DFT results

compound & space group & system & functional & remark & highest zone-center phonon [cm⁻¹] & experimental value \\
\hline
Ba2CaSnTe4 & P2/m & - & r2SCAN meta-GGA & without LO-TO splitting & 168 & - \\
trigonal ZrMn$_2$O$_6$ & P$\bar{3}$1m & 2.5 GPa & MACE-MPA-0 (machine-learned potential) & not the ground state; without LO-TO splitting & 691 & - \\
orthorhombic HfZr$_2$O & Cmmm & same cell size and shape as HfTi$_2$O & MACE-MPA-0 (machine-learned potential) & without LO-TO splitting & 643 & - \\
CaSnSe2 & P4/mmm & - & DFT (PBEsol) & without LO-TO splitting & 184 & - \\
tetragonal SrAgCuGe$_2$ & I$\bar{4}$m2 & - & PET-OMat-S (machine-learned potential) & without LO-TO splitting & 213 & - \\
monoclinic Sr$_2$Sb$_2$O$_2$S$_3$ & C2/m & biaxial ε$_∥$ = -1.2%, (001) plane & r2SCAN meta-GGA & without LO-TO splitting & 651 & - \\
orthorhombic Sr$_2$OsRuFe$_2$Si$_4$ & C222 & - & DFT (PBEsol) & not the ground state; without LO-TO splitting & 431 & - \\
trigonal TaWSi$_2$C$_4$ & P3m1 & - & HSE06 hybrid DFT & without LO-TO splitting & 843 & - \\
trigonal Mg$_2$Al$_2$Te$_4$Se & P$\bar{3}$m1 & uniaxial ε_[1$\bar{1}$00] = +1%, ε$_⊥$ = 0 & rVV10 & without LO-TO splitting & 386 & - \\
monoclinic C$_3$BrN & P2$_1$/m & 3 GPa & r²SCAN+D3(BJ) & without LO-TO splitting & 2317 & - \\
rhombohedral graphite (carbon) & - & ε_[11$\bar{2}$0] = +1%, uniaxial & GFN1-xTB (tight binding) & without LO-TO splitting & 1485 & unstrained C (diamond, Fd-3m): highest zone-centre phonon = 1332.3 cm⁻¹ (Raman) \\
rhombohedral TiW$_4$ & R$\bar{3}$m & same cell size and shape as TiTa$_4$ & PET-OMat-S (machine-learned potential) & without LO-TO splitting & 226 & - \\
In2Ga3AsBi4 & R3m & - & r2SCAN meta-GGA & without LO-TO splitting & 202 & - \\
BaSr5Si2O10 & Fmm2 & -3.6% biaxial strain in the (001) plane & DFT (PBEsol) & without LO-TO splitting & 938 & - \\
trigonal MgLaCu$_2$Zn$_2$ & P$\bar{3}$m1 & - & SevenNet-0 (machine-learned potential) & without LO-TO splitting & 201 & - \\
tetragonal yttrium orthoniobate (YNbO$_4$) & I4$_1$/amd & - & r2SCAN meta-GGA & without LO-TO splitting & 909 & YNbO4 (M fergusonite (monoclinic), C2/c): highest zone-centre phonon = 815 cm⁻¹ (powder, Raman-active modes only, Raman spectroscopy) \\
theta-Al$_2$Cu & I4/mcm & - & r2SCAN meta-GGA & without LO-TO splitting & 334 & - \\
TiPtAu & P4/nmm & - & HSE06 hybrid DFT & without LO-TO splitting & 270 & - \\
rhombohedral RbCd$_4$P$_2$As & R$\bar{3}$m & - & DFT (PBEsol) & without LO-TO splitting & 270 & - \\
rhombohedral HfZr$_3$F$_8$ & R3m & - & rVV10 & without LO-TO splitting & 436 & - \\
rhombohedral Al$_5$Bi$_2$As$_2$Sb & R3m & - & PET-OMAD-S (machine-learned potential) & without LO-TO splitting & 342 & - \\
tetragonal Ti$_4$AgAl$_3$ & I4/mmm & - & DFT (PBEsol) & without LO-TO splitting & 353 & - \\
monoclinic NbMoGe$_4$ & C2/m & - & HSE06 hybrid DFT & without LO-TO splitting & 261 & - \\
L12 NbRu3 & Pm-3m & - & PET-OMAD-S (machine-learned potential) & without LO-TO splitting & 215 & - \\